Simulation summary

At the HISS level, a Si vacancy with added H near the interface of nitrided SiO2 on 4H-SiC(11-20) (2.2 Å into the 4H-SiC from interface 1) (remark: one site in one model; the defect moves or rebonds away from this site; the passivant doesn't stay bonded at the defect; its rebonding leaves an atom further out short of a bond; its depth differs with its charge; not checked against measurements) shows a binding energy (positive if bound) relative to a free H atom (Fermi level at the VBM of 4H-SiC) of 3.42 eV.

At the r2SCAN level, an O atom (bonded to 3 In; 1.79 Å from the defect) at interstitial H (charge -1; as a hydroxyl; nearest metals Zn at 2.5 Å, In at 2.6 Å, In at 2.9 Å, In at 2.9 Å and In at 3.0 Å) in amorphous ternary oxide containing indium and zinc in a mole ratio of 5 to 1 (remark: not checked against measurements; a learned potential made the glass; it may ionize in a larger cell; metals trap two of the electrons, and in HSE06 such forms are almost never as stable as charge +1; without the cell's charged background, about 0.2 eV higher per unit of positive charge; with the core hole its sign may differ) shows an initial-state O 1s binding-energy shift (relative to its element's mean in the defect-free film) of -0.14 eV and an initial-state O 1s binding-energy shift (relative to the same atom without the defect) of 0.38 eV.

According to ωB97M-V/C-PCM//B3LYP-D4, Si–O bond scission in aqueous SiF3-OSi(OH)F2, a molecular model of SiO2, by H2O with the aid of H3PO4 (extra explicit waters: 3, etchant: 1 M, mechanism: associative) (remark: this method missed its lab check; in ωB97M-V/SMD it lies below a neighboring minimum, so is no barrier from that side) has a Gibbs energy of the third transition state relative to the separated reactants (H transfer, 25 °C) of 40.7 kJ/mol.

According to r2SCAN, H-decorated O vacancy near the interface of amorphous HfO2 on amorphous SiO2 (in the amorphous HfO2, 5.5 Å away from interface 1) (remark: one site in one model; shallow levels aren't counted; the passivant doesn't stay bonded at the defect) has a stable charge with the Fermi level at the VBM of amorphous HfO2 of 3 e and a stable charge with the Fermi level at the CBM of amorphous HfO2 of 1 e.

According to LAK on r²SCAN geometries, an In atom (bonded to 4 O; to 5 O without the defect; 2.69 Å from the defect) at an O vacancy holding one H (charge +1; as H on metal; the missing O was bonded to 2 In and 1 Ga; nearest metals Ga at 2.0 Å, In at 2.3 Å, In at 2.7 Å, Zn at 3.7 Å and Ga at 3.8 Å) in amorphous In-Ga-Zn oxide (In:Ga:Zn = 10:1:1) (remark: such values missed their lab check, which had only other elements; a learned potential made the glass) has a quadrupole coupling C_Q of ¹¹⁵In of -300 MHz.

At the r2SCAN level, an O atom (bonded to 3 Zn; to 1 Ga and 2 Zn without the defect; 2.56 Å from the defect) at an O vacancy (charge +2; the missing O was bonded to 1 Ga and 3 Zn; nearest metals Zn at 2.5 Å, Zn at 2.7 Å, Zn at 2.8 Å, Zn at 2.9 Å and Ga at 3.0 Å) in amorphous Ga-Zn oxide (Ga:Zn = 1:2) (remark: such values missed their lab check; a learned potential made the glass; includes a lasting rearrangement of the glass) shows a quadrupole coupling C_Q of ¹⁷O of 4.78 MHz and a field-gradient asymmetry η of 0.18.

According to r²SCAN+rVV10, m-ZrO2 (space group P21/c) with substitutional Y at 12.5% and Si at 6.25% of cation sites plus charge-compensating vacancies at 3.12% of O sites (zero stress, one Zr26Y4Si2O62 special quasirandom structure (SQS)) (remark: the monoclinic phase is strongly distorted) has a mean Bader charge of Zr of 2.68 e.

According to r2SCAN, an O atom (bonded to 1 In and 2 Ga; 3.64 Å from the defect) at interstitial H (charge +1; as a hydroxyl; nearest metals Ga at 2.3 Å, In at 2.4 Å, In at 2.6 Å, Ga at 2.7 Å and In at 2.9 Å) in amorphous ternary oxide containing indium and gallium in a mole ratio of 1 to 2 (remark: not checked against measurements; a learned potential made the glass; without the cell's charged background, about 0.2 eV higher per unit of positive charge; with the core hole its sign may differ) has an initial-state O 1s binding-energy shift (relative to its element's mean in the defect-free film) of -0.17 eV and an initial-state O 1s binding-energy shift (relative to the same atom without the defect) of 0.01 eV.

At the transition-state theory on PBEsol with r²SCAN+rVV10's prefactor level, one Sn adatom at the A step of Ir(111), the step with a square microfacet (remark: the same calculation in r2SCAN+rVV10 missed its lab check on barriers) shows a rate per path of hopping on the terrace (25 °C) of 5e+09 s⁻¹, a rate per path of hopping on the terrace (100 °C) of 1.6e+10 s⁻¹ and a rate per path of hopping on the terrace (250 °C) of 5.8e+10 s⁻¹.

According to r²SCAN + T-matrix, P substituting for O in monoclinic HfO2 (threefold-coordinated O site, charge state +5, P relaxed off-site into an interstitial–vacancy-like configuration) (remark: not checked against measurements; the defect's scattering is probably a little low; a charged defect's resonance can depend on the cell's size; the host's anharmonic force constants fit less well than usual) has a lowest resonant phonon-scattering frequency (sharp or broad, from the scattering phase shifts) of 3.0 THz.

According to transition-state theory on r²SCAN+rVV10, the reaction Si-O + H2 → Si-H + H-O of one molecule with one Si-O bond in bond-switching model of amorphous SiO2 at normal density (for cleavage of one 1.62 Å bond selected for a low transition-state energy, where the attacked Si has 4 O neighbors and the departing O has 2 Si neighbors, with an Si–O–Si angle of 122°) (remark: not checked against measurements; the glass is a bond-switching model; may be several orders of magnitude too high; the attacked bond doesn't fully break; no tunnelling or back reaction) has a log10 of the rate constant in s⁻¹ (once the molecule is beside the bond, 25 °C) of -22.0 and a log10 of the rate per bond in s⁻¹ (in equilibrium with the gas at 1 bar, 25 °C) of -25.6.

At the r2SCAN level, P on N's site in Ta3N5 in Cmcm (on the 8f site with 4 Ta neighbours at a mean 2.12 Å) shows a Bader charge of the P atom (defect charge +2) of 0.98 e.